HISS run on added H atom at a regular Ge-Ge bond near the GeO2/Ge(001) interface, Ge side of interface 1, d = 1.1 Å (remark: one site in one model; the passivant doesn't stay bonded at the defect; not checked against measurements) finished: binding energy (positive if bound) relative to a free H atom (Fermi level at the VBM of Ge) = 2.56 eV
LC-ωPBE-D3(BJ)/SMD//B3LYP-D4 run on Sn(OH)3–OSn(OH)3 + H2O (aqueous Sn–O cleavage, SnO2 cluster model), +6 explicit H2O, pure H2O, hydrolysis (remark: this method missed its lab check; a structure keeps a stray imaginary mode; includes the metal's uptake of water; the metal may hold too few waters; forms with a further bridge, which can be much lower, were left out) finished: Gibbs energy of the reactant complex relative to the separated reactants (25 °C) = -116.8 kJ/mol
DFT-LDA run on perovskite SrZrO3 with 1 Zn for Zr and 2 La for Sr in 8 formula units, lowest arrangement found, stress-free, space group P1, pseudocubic axes a ≤ b ≤ c (remark: not checked against measurements; includes local shifts around the defects) finished: mean polar displacement of Zr along a = 0.001 Å, mean polar displacement of Zr along b = 0.011 Å, mean polar displacement of Zr along c = 0.011 Å
r2SCAN-D4//ωB97X-D3(BJ) run on gas-phase dissociation ScCp2(SiH3) → ScCp2 + SiH3 (remark: not checked against measurements) finished: bond dissociation energy at 0 K = 2.34 eV
transition-state theory on RPBE with PBEsol's prefactor run on a single Mg adatom on Zr(0001) (remark: the same calculation in r2SCAN+rVV10 missed its lab check on barriers; the program warned about an electronic state; the slab's magnetism may be an artefact; only a scale, as the barrier is under 3 kT) finished: rate per path of hopping in the easiest direction (25 °C) = 1.5e+11 s⁻¹, rate per path of hopping in the easiest direction (100 °C) = 2.7e+11 s⁻¹, rate per path of hopping in the easiest direction (250 °C) = 5.2e+11 s⁻¹, rate per path of hopping in the easiest direction (400 °C) = 7.6e+11 s⁻¹
HSE06 at r2SCAN's lattice run on monoclinic gallium oxide, Be_Ga-Zr_Ga associate, charge 0, at a 4-fold site of Ga and a 6-fold site of Ga, C1 symmetry, atom: the defect's Be, with 4 O as neighbours finished: single-atom (Einstein) wavenumber (stiffest axis, with all other atoms held) = 700 cm-1
PW6B95-D3(BJ)//ωB97X-D3(BJ) run on precursor complex for gas-phase oxidative addition, Rh(Me-amd)(CO)2 + HF → RhH(Me-amd)F(CO)2, singlet; Me-amd: N,N'-dimethylacetamidinate (remark: not checked against measurements) finished: enthalpy at 298 K relative to the separated reactants = -36.4 kJ/mol
LC-ωPBE-D3(BJ)/SMD//B3LYP-D4 run on OH⁻ attack on the Si-B bond of the SiF3-BH3⁻ cluster, a model of B-doped Si, in water, 3 additional explicit water molecules, 1 M etchant, associative mechanism (remark: this method missed its lab check; continuum solvation is poor at so high a charge) finished: Gibbs energy of the reactant complex relative to the separated reactants (25 °C) = 44.4 kJ/mol, Gibbs energy of the first transition state relative to the separated reactants (Si-O forms, 25 °C) = 72.8 kJ/mol, Gibbs energy of the first intermediate relative to the separated reactants (adduct, 25 °C) = 29.9 kJ/mol, Gibbs energy of the second transition state relative to the separated reactants (H transfer, 25 °C) = 113.4 kJ/mol, Gibbs energy of the second intermediate relative to the separated reactants (adduct, 25 °C) = 18.7 kJ/mol, Gibbs energy of the third transition state relative to the separated reactants (H transfer, 25 °C) = 19.9 kJ/mol
DD-PBE0 on HSE06 geometries run on m-zirconia, Pt_Zr defect, charge -3, spin 1/2, about C1 symmetry, nucleus: O with 4 Zr at 2.10 to 2.30 Å, 4.63 Å from the atom with the most spin (remark: this charge is never the stable one) finished: isotropic ¹⁷O hyperfine coupling a = -4.44 MHz, axial ¹⁷O hyperfine coupling b (A∥ = a + 2b) = -1.15 MHz, quadrupole coupling eQVzz/h of ¹⁷O = -0.75 MHz, net spin on the atom (in its Voronoi cell) = 0.008 electrons
PBEsol ΔSCF on r2SCAN+rVV10 geometries run on (101) face of alpha-cristobalite SiO2 with 2.4 O-bound trimethylsilyl groups and 2.4 OH groups per square nanometre, surface Si atom (bonded to O and 2 C, and to O of the adsorbate; 1.4 Å below the adsorbate-free surface's top heavy atom) beside reacted HCHO (turned into C2H5O (with CH3 from the slab, on Si)), surface coverage 0.61 nm⁻² (remark: its lab check passed, but had no case like this; one of several forms of this termination; other products may be lower) finished: core-level Si 2p3/2 binding energy (from the vacuum level of the adsorbate-free surface, calibrated to one measured line) = 106.51 eV, core-level Si 2p3/2 binding-energy shift (relative to the substrate's own line) = -1.08 eV
PBEsol on rescaled r2SCAN geometries run on ruthenium (Ru) (P63/mmc, no. 194), substitutional-interstitial W-N pair (W on the Ru site), separated by 2.02 Å, 4 host atoms adjacent to both, 5 Ru around N, 96-site supercell (remark: not checked against measurements) finished: binding energy (positive if they attract) = 0.326 eV
transition-state theory on r2SCAN+rVV10 run on hydroxylated α-Al2O3(0001), with 15.3 bridging OH per nm², reaction O-AlH2(NEtMe2)* + H2O → O-AlH(OH)(NEtMe2)* + H2 (co-reactant's ligand exchange; following O-H* + AlH3(NEtMe2) → O-AlH2(NEtMe2)* + H2; the grafted Al is bonded to one O and one OH of the surface), 1.37 nm² cell (remark: this method missed its lab check on barriers; other bonds change too) finished: log10 of the rate constant of crossing the barrier in s⁻¹ (from the adsorbed state, 400 °C) = 9.4
rev-vdW-DF2 run on parallel AbC BccB stacking of a GaSe-prototype AlSe layer on a HfSe2 layer, sites labeled bottom to top, uppercase for anions and lowercase for cations, strained to the same lattice parameter (remark: not checked against measurements) finished: valence band maximum relative to the vacuum above = -5.665 eV, conduction band minimum relative to the vacuum above = -5.139 eV
vdW-DF2 run on Et2Zn on the bare (110) face of RuO2, undissociated, 0.85 molecules/nm² (remark: at best metastable, as a reacted form is lower in r2SCAN+rVV10) finished: shortest bond from adsorbate Zn to surface Ru = 2.92 Å
rev-vdW-DF2 run on Al(N(CH3)2)Cl2 adsorbed on Al/Cu-terminated θ-CuAl2(101) finished: shortest bond from adsorbate Al to surface Cu = 2.41 Å, shortest bond from adsorbate Al to surface Al = 2.86 Å, shortest bond from adsorbate N to surface Al = 1.97 Å, Al-N bond length within the adsorbate = 2.00 Å, C-N bond length within the adsorbate = 1.49 Å, longest Al-Cl bond length within the adsorbate = 2.16 Å
DFT-LDA run on 6-layer stack of BN in Ab Bc Ab Bc Ca Ab stacking, site letters run upward through the stack, cations lowercase and anions uppercase (remark: not checked against measurements) finished: spacing between the facing atomic planes of layers 1 and 2 (from the bottom) = 3.227 Å, spacing between the facing atomic planes of layers 2 and 3 (from the bottom) = 3.228 Å, spacing between the facing atomic planes of layers 3 and 4 (from the bottom) = 3.229 Å, spacing between the facing atomic planes of layers 4 and 5 (from the bottom) = 3.233 Å, spacing between the facing atomic planes of layers 5 and 6 (from the bottom) = 3.228 Å